Simulation summary

According to harmonic transition-state theory on RPBE//rev-vdW-DF2, TiCl* + H* → Ti* + HCl* on the aluminum-terminated (110) surface of Al₃Ti (remark: a lower minimum lies just before the saddle) has a log10 of the forward rate constant in s⁻¹ (200 °C, per site at unit coverages) of -9.2, a log10 of the forward rate constant in s⁻¹ (300 °C, per site at unit coverages) of -5.2 and a log10 of the forward rate constant in s⁻¹ (400 °C, per site at unit coverages) of -2.4.
According to hybrid DFT (HSE06), substitutional Cl_O in the O-enriched (+5.6 O/nm²) Mo(110)/m-HfO₂(010)/Mo(110) junction (10.1 Å from the electrode's outer plane at interface 1, in the monoclinic HfO2, at a site bonded to 3 Hf, 9.4×10¹³ per cm²) (remark: one site in one model; not checked against measurements) has a formation energy at the electrode's Fermi level (against Cl2 molecules and O2 molecules) of 5.09 eV.
At the rev-vdW-DF2 level, the surface reaction CH₃CH₂I_ads → CH₃CHI_ads + H_ads on single-crystal Ir(111) (remark: this method missed its lab check; a reactant or product has no intact minimum) shows an activation barrier from the adsorbed reactant of 0.80 eV and an energy of the transition state relative to the gas-phase reactant of -0.37 eV.
According to DD-r2SCAN, O-site S in monoclinic IGZO (InGaZnO₄) (P2/m, no. 10) (with its cations ordered, on the O site with 1 Ga + 3 In neighbours at a mean 2.15 Å, net spin 0 μB at charge +6 and 1 μB at charge +5, in a metastable form at charge +6) (remark: it has rearranged away from the named sites; the same atoms are lower as another defect; one charge is never the lowest (negative U); an unsure charge correction; the carrier changes its orbital on the way; from an extrapolated curve; such barriers missed their lab check, and real ones can be far lower) has a classical capture barrier from the configuration-coordinate curves (electron capture at charge +6) of 0.02 eV, a Marcus capture barrier (electron capture at charge +6) of 0.00 eV and a Marcus capture barrier (hole capture at charge +5) of 0.01 eV.